Calculated properties

Calculations on the reaction Zn-O + H2S → Zn-SH + H-O of one molecule with one Zn-O bond in vitreous InGaZnO4 (at one 2 Å bond picked for a low transition state, with the attacked Zn bonded to 4 O, and the leaving O to 1 Ga, 2 Zn and 1 In at angles of 111°, 120° and 122° to the bond, in the product) with r²SCAN+rVV10 (remark: a learned potential made the glass; other bonds change too; the molecule falls apart with next to no barrier) yield a Bader atomic charge Q of the attacked zinc centre of 1.26 e, a net atomic charge of the leaving O from Bader analysis of -1.32 e, a Bader charge on the S atom of the molecule of -0.62 e and a q_Bader(transferred H) of 0.66 e.